In2Te3, ultrathin sheet, parallel-stacked bilayer, Te on top of In by LDA (VWN) => average DOS within approximately ±0.2 eV of the Fermi level 0.553 states/eV per atom
S2V, ultrathin sheet, two monolayers stacked with a 180° twist, sulfur over hollow sites by PBE+D3(BJ) => average DOS within approximately ±0.2 eV of the Fermi level 0.411 states/eV per atom, spin polarization near the Fermi level -25.20 %, largest single-site spin moment (m_max) 0.788 Bohr magnetons, adhesion energy between the two layers 0.579 J m⁻²
S2Ta, ultrathin sheet, two monolayers stacked with a 180° twist, sulfur over hollow sites by rSCAN => average DOS within approximately ±0.2 eV of the Fermi level 0.723 states/eV per atom
B2CTe, sheet, two layers, turned 180°, B over Te by rev-vdW-DF2 => average DOS within approximately ±0.2 eV of the Fermi level 0.251 states/eV per atom, adhesion energy between the two layers 0.597 J m⁻²
InPN2, sheet, two layers, turned 180°, N over a hollow by PBE+D3 => average DOS within approximately ±0.2 eV of the Fermi level 0.222 states/eV per atom
NbSSe, ultrathin sheet, parallel-stacked bilayer, Se on top of S by PBE+D3(BJ) => average DOS within approximately ±0.2 eV of the Fermi level 0.901 states/eV per atom, adhesion energy between the two layers 0.392 J m⁻²
HfSeTe, sheet, two layers, turned 180°, Te over Te by PBE+rVV10L => average DOS within approximately ±0.2 eV of the Fermi level 0.228 states/eV per atom
SSeTi, ultrathin sheet, bilayer, 180° twist, Se on top of Se by PBE+D3(BJ) => average DOS within approximately ±0.2 eV of the Fermi level 0.255 states/eV per atom, adhesion energy between the two layers 0.478 J m⁻²
B2S2Te, ultrathin sheet, bilayer, parallel stacking, S over S by revPBE+D3(BJ) => average DOS within approximately ±0.2 eV of the Fermi level 0.282 states/eV per atom
INNb, ultrathin sheet, two monolayers stacked with a 180° twist, iodine above nitrogen by LDA => average DOS within approximately ±0.2 eV of the Fermi level 0.553 states/eV per atom
HfSTe, ultrathin sheet by optB86b-vdW => average DOS within approximately ±0.2 eV of the Fermi level 0.221 states/eV per atom
Cl2InY, ultrathin sheet, bilayer, parallel stacking, Cl over Cl by PBE+D3(BJ) => average DOS within approximately ±0.2 eV of the Fermi level 0.979 states/eV per atom, adhesion energy between the two layers 0.191 J m⁻²